{"compound": "NbWPd6", "space_group": "Pmm2", "method": "r²SCAN", "principal EFG component V_zz at the Nb site [×10²¹ V/m²]": 5.07, "asymmetry parameter of the electric field gradient at Nb": 0.23, "size of the Nb NMR quadrupolar coupling C_Q [MHz]": 39.3, "highest nuclear quadrupole resonance frequency of niobium [MHz]": 6.52, "principal EFG component V_zz at the W site [×10²¹ V/m²]": 8.11, "asymmetry parameter of the electric field gradient at W": 0.51}
{"compound": "CaCuAu4", "space_group": "C2/m", "method": "r²SCAN", "principal EFG component V_zz at the Ca site [×10²¹ V/m²]": 1.53, "asymmetry parameter of the electric field gradient at Ca": 0.44, "size of the Ca NMR quadrupolar coupling C_Q [MHz]": 1.51, "highest nuclear quadrupole resonance frequency of calcium [MHz]": 0.318, "principal EFG component V_zz at the Cu site [×10²¹ V/m²]": 1.67, "asymmetry parameter of the electric field gradient at Cu": 0.05}